Computed values

formula, symmetry, method, result
InYBa3S6, "R-3c, no. 167", r2SCAN+rVV10, mean Bader charge (Ba) 1.49 e; mean Bader charge (Y) 2.01 e; mean Bader charge (In) 1.39 e; mean Bader charge (S) -1.31 e
Al3Cu7Ca2, "P2/m, no. 10", r²SCAN, mean Bader charge (Ca) 1.38 e; mean Bader charge (Cu) -0.82 e; mean Bader charge (Al) 0.99 e
LiTlC2O6, "R-3, no. 148", r²SCAN, mean Bader charge (Li) 0.92 e; mean Bader charge (Tl) 1.75 e; mean Bader charge (C) 2.37 e; mean Bader charge (O) -1.24 e
Pd3NiSr2Ge4, "P-4m2, no. 115", r²SCAN, mean Bader charge (Sr) 1.41 e; mean Bader charge (Ni) -0.23 e; mean Bader charge (Pd) -0.75 e; mean Bader charge (Ge) -0.08 e
Y2Cs2Te3Se, "P3m1, no. 156", r2SCAN+rVV10, mean Bader charge (Cs) 0.75 e; mean Bader charge (Y) 1.91 e; mean Bader charge (Te) -1.31 e; mean Bader charge (Se) -1.40 e
Zn2Rh4TiZr, "P4/mmm, no. 123", r²SCAN, mean Bader charge (Zr) 1.71 e; mean Bader charge (Ti) 1.55 e; mean Bader charge (Rh) -0.94 e; mean Bader charge (Zn) 0.25 e
TlCs3Br6, "P21/c, no. 14", r2SCAN+rVV10, mean Bader charge (Cs) 0.85 e; mean Bader charge (Tl) 1.18 e; mean Bader charge (Br) -0.62 e
YSb3Te6, "P21/m, no. 11", r2SCAN+rVV10, mean Bader charge (Y) 1.82 e; mean Bader charge (Sb) 0.62 e; mean Bader charge (Te) -0.61 e
TaSn6OF15, "Cc, no. 9", r²SCAN, mean Bader charge (Sn) 1.62 e; mean Bader charge (Ta) 3.17 e; mean Bader charge (O) -1.20 e; mean Bader charge (F) -0.78 e
Nb2NiO6, "P-1, no. 2", r2SCAN+U, mean Bader charge (Ni) 1.43 e; mean Bader charge (Nb) 2.77 e; mean Bader charge (O) -1.16 e
CrCs6As4, "P63mc, no. 186", r2SCAN+rVV10, mean Bader charge (Cs) 0.69 e; mean Bader charge (Cr) 0.86 e; mean Bader charge (As) -1.25 e
C12H12F12, "P-1, no. 2", r2SCAN+rVV10, mean Bader charge (C) 0.62 e; mean Bader charge (H) 0.05 e; mean Bader charge (F) -0.67 e
Co2CrV, "P4/mmm, no. 123", r²SCAN, mean Bader charge (V) 0.98 e; mean Bader charge (Cr) 0.57 e; mean Bader charge (Co) -0.78 e
Ga3CoBa, "Pm-3m, no. 221", r²SCAN, mean Bader charge (Ba) 1.00 e; mean Bader charge (Co) -0.59 e; mean Bader charge (Ga) -0.14 e
δ-GaSe, "P63mc, no. 186", r2SCAN+rVV10, mean Bader charge (Ga) 0.73 e; mean Bader charge (Se) -0.73 e
La3Al, Pm-3m, r²SCAN, mean Bader charge (La) 0.53 e; mean Bader charge (Al) -1.58 e
TlNa3K2Br6, "C2/m, no. 12", r2SCAN+rVV10, mean Bader charge (K) 0.83 e; mean Bader charge (Na) 0.88 e; mean Bader charge (Tl) 0.65 e; mean Bader charge (Br) -0.82 e
Sn3PtRu2Mg3, "P-62m, no. 189", r²SCAN, mean Bader charge (Mg) 1.59 e; mean Bader charge (Ru) -1.20 e; mean Bader charge (Pt) -2.24 e; mean Bader charge (Sn) -0.05 e
Sn3Zn2O8, "P63mc, no. 186", r²SCAN, mean Bader charge (Zn) 1.37 e; mean Bader charge (Sn) 2.53 e; mean Bader charge (O) -1.29 e
LiMnC2O6, "P-1, no. 2", r2SCAN+U, mean Bader charge (Li) 0.92 e; mean Bader charge (Mn) 1.92 e; mean Bader charge (C) 2.39 e; mean Bader charge (O) -1.27 e
ZrPuB4, "P6/mmm, no. 191", r²SCAN, mean Bader charge (Pu) 1.17 e; mean Bader charge (Zr) 1.70 e; mean Bader charge (B) -0.72 e
ReBa2LiN4, "P21/m, no. 11", r²SCAN, mean Bader charge (Li) 0.88 e; mean Bader charge (Ba) 1.47 e; mean Bader charge (Re) 2.17 e; mean Bader charge (N) -1.50 e
UKCsS3, "C2/c, no. 15", r2SCAN+rVV10, mean Bader charge (Cs) 0.82 e; mean Bader charge (K) 0.81 e; mean Bader charge (U) 2.05 e; mean Bader charge (S) -1.23 e
MgSc2Y6, "P42/mnm, no. 136", r²SCAN, mean Bader charge (Y) 0.54 e; mean Bader charge (Sc) -1.03 e; mean Bader charge (Mg) -1.15 e
CuCoZr6, "I4/mmm, no. 139", r²SCAN, mean Bader charge (Zr) 0.45 e; mean Bader charge (Co) -1.39 e; mean Bader charge (Cu) -1.28 e
NiCuTl2F6, "P4/mmm, no. 123", r2SCAN+U, mean Bader charge (Tl) 0.89 e; mean Bader charge (Cu) 1.46 e; mean Bader charge (Ni) 1.49 e; mean Bader charge (F) -0.79 e
Ba2InAl, Imm2, r²SCAN, mean Bader charge (Ba) 1.04 e; mean Bader charge (In) -1.51 e; mean Bader charge (Al) -0.57 e
ReRb2Br2Cl4, "I4/mmm, no. 139", r2SCAN+rVV10, mean Bader charge (Rb) 0.87 e; mean Bader charge (Re) 1.71 e; mean Bader charge (Br) -0.52 e; mean Bader charge (Cl) -0.60 e
Ag2PtBa2, "C2/m, no. 12", r²SCAN, mean Bader charge (Ba) 1.25 e; mean Bader charge (Pt) -1.23 e; mean Bader charge (Ag) -0.64 e
AcLiRbCl5, "C2/c, no. 15", r2SCAN+rVV10, mean Bader charge (Rb) 0.88 e; mean Bader charge (Li) 0.91 e; mean Bader charge (Ac) 2.27 e; mean Bader charge (Cl) -0.81 e
BiIn3La12, "P4/mmm, no. 123", r²SCAN, mean Bader charge (La) 0.58 e; mean Bader charge (In) -1.76 e; mean Bader charge (Bi) -1.68 e
WMgBa2N4, "Pmmn, no. 59", r²SCAN, mean Bader charge (Ba) 1.42 e; mean Bader charge (Mg) 1.69 e; mean Bader charge (W) 2.33 e; mean Bader charge (N) -1.72 e